Calculated properties

MoIr (P4/mmm)
functional: DFT (PBEsol)
density of states within about 0.2 eV of the Fermi level: 0.522 states/eV per atom
mean Fermi velocity: 7.286 10⁵ m/s

orthorhombic Au3Ag intermetallic (Pmm2, orthorhombic)
functional: DFT (PBEsol)
density of states within about 0.2 eV of the Fermi level: 0.316 states/eV per atom
mean Fermi velocity: 11.01 10⁵ m/s
Drude plasma energy (mean over directions): 8.233 eV
resistivity times mean free path, ρλ (mean over directions): 9.049 10⁻¹⁶ Ω m²

tetragonal Mo3Sn intermetallic (P4/mmm, tetragonal), in the unit cell of Ta3Sn
functional: LDA (VWN)
density of states within about 0.2 eV of the Fermi level: 1.200 states/eV per atom
mean Fermi velocity: 3.214 10⁵ m/s

monoclinic scandium gallium phosphide (Sc3GaP4) (Pm, monoclinic)
functional: HSE06 hybrid DFT
remark: doubtful: it includes the strain energy of another functional's geometry
formation energy: -1.07 eV per atom

rhombohedral magnesium silicide (MgSi2) (R-3m, rhombohedral)
functional: HSE06 hybrid DFT
density of states within about 0.2 eV of the Fermi level: 0.225 states/eV per atom
mean Fermi velocity: 8.391 10⁵ m/s

monoclinic Ti6Al3C2N (Cm, monoclinic), (010) biaxial strain, ε = -1.2%
functional: r2SCAN meta-GGA
lattice constant a: 5.178 Å
lattice constant b: 9.131 Å
lattice constant c: 6.988 Å
density: 4.214 g/cm³
mean distance to the nearest neighbour: 2.259 Å
shortest distance from C to its first shell of neighbours: 2.073 Å

cubic Sc4Sb3Se (Pm-3m, cubic)
functional: optB86b-vdW
formation energy: -1.15 eV per atom

orthorhombic zirconium nickel oxide (Zr3NiO) (Cmcm, orthorhombic), (001) biaxial strain, ε = +2%
functional: DFT-LDA
density of states within about 0.2 eV of the Fermi level: 0.757 states/eV per atom

Sr2IrH5 (I4mm), +3.6% uniaxial strain along [001]
functional: DFT-LDA
energy relative to the unstrained cell: 4.645 meV/atom
uniaxial stress, positive in tension: 3.187 GPa

orthorhombic Ga3Al2AsSb4 (Imm2, orthorhombic), +1.5% strain along the [010] axis, no transverse cell relaxation
functional: HSE06 hybrid DFT
calculated smallest direct gap: 0.867 eV
energy relative to the unstrained cell: 2.111 meV/atom
uniaxial stress, positive in tension: 1.599 GPa

trigonal rubidium lanthanum silver iodide (Rb2LaAgI6) (P-3m1, trigonal), in the unit cell of Cs2LaAgI6
functional: DSH
calculated band gap: 4.75 eV

tetragonal TlInCd2F4Cl2 (I4mm, tetragonal)
functional: rVV10
formation energy: -1.79 eV per atom

rhombohedral Pt3SiGe4 (R3m, rhombohedral)
functional: PET-OMAD-S (machine-learned potential)
remark: without LO-TO splitting
highest zone-center phonon frequency: 334 cm⁻¹

orthorhombic CsRbLi4BiSb (Pmm2, orthorhombic), at 2 GPa
functional: evGW@r²SCAN
calculated band gap: 1.89 eV

ZrV4W (F-43m)
functional: HSE06 hybrid DFT
volume: 15.0 Å³ per atom

orthorhombic lead cadmium telluride (Pb7CdTe8) (Pmmm, orthorhombic)
functional: r2SCAN meta-GGA
volume: 34.0 Å³ per atom

NiAsSe (Pmn21)
functional: HSE06 hybrid DFT
density of states within about 0.4 eV of the Fermi level: 0.400 states/eV per atom
shear modulus (Hill average): 48.62 GPa
Young's modulus (Hill average): 127.5 GPa
highest zone-centre vibration of the computed cell: 271.6 cm⁻¹
Poisson's ratio (Hill average): 0.311
longitudinal speed of sound in a polycrystal: 5.043 km/s

rhombohedral K2BeGeCl6 (R3, rhombohedral)
functional: HSE06 hybrid DFT
lattice constant a: 7.095 Å
density: 1.877 g/cm³
mean distance to the nearest neighbour: 2.345 Å

rhombohedral Mg3BeSTe3 (R3m, rhombohedral)
functional: TM
hole mass (harmonic mean over directions): 0.576 m_e

rhombohedral tungsten zirconium carbide (WZrC2) (R-3m, rhombohedral)
functional: DFT (PBEsol)
density of states within about 0.2 eV of the Fermi level: 0.284 states/eV per atom
mean Fermi velocity: 6.000 10⁵ m/s
Drude plasma energy (mean over directions): 5.102 eV
Drude plasma energy (in the basal plane): 5.269 eV
Drude plasma energy (along c): 4.749 eV
resistivity times mean free path, ρλ (mean over directions): 12.02 10⁻¹⁶ Ω m²

cubic vanadium silicide (VSi) (P213, cubic)
functional: HSE06 hybrid DFT
density of states within about 0.2 eV of the Fermi level: 0.319 states/eV per atom

LuOF (P21/c)
functional: r2SCAN meta-GGA
lowest optical phonon at the zone centre (negative if imaginary): 71.98 cm⁻¹
mean electronic relative permittivity: 3.141
long-wavelength refractive index (mean over directions): 1.772

tetragonal HfSi3C4 (P-4m2, tetragonal)
functional: mBEEF
volume: 11.5 Å³ per atom

trigonal Cd3Zn3S2Se4 (P3m1, trigonal), +1.6% strain along the [1-100] axis, no transverse cell relaxation
functional: optB86b-vdW+U
calculated band gap: 0.74 eV